{"compound": "tetragonal InTaO₄", "space_group": "I4₁md, no. 109", "method": "r²SCANh", "calculated VBM–CBM gap [eV]": 4.2}
{"compound": "rhombohedral Al₄RhF₁₅", "space_group": "R32, no. 155", "method": "HSE06", "calculated VBM–CBM gap [eV]": 3.9}
{"compound": "triclinic Na₇Fe₉O₁₈", "space_group": "P1̄, no. 2", "method": "r²SCAN+U+rVV10", "calculated VBM–CBM gap [eV]": 0.9}
{"compound": "perovskite BaSnO₃", "method": "an optimally tuned hybrid with spin-orbit coupling", "calculated VBM–CBM gap [eV]": 3.3, "expt.": "band gap = 3.1 eV (perovskite)"}